First-principles data

| Compound | Theory | Remark | Segregation energy relative to the most stable site in bulk Cu (negative = favourable) [eV] |
|---|---|---|---|
| Pt diffusion along the Σ5 (210)[001] symmetric tilt grain boundary in fcc Cu | DFT (r2SCAN) | this method missed its lab check | -0.35 |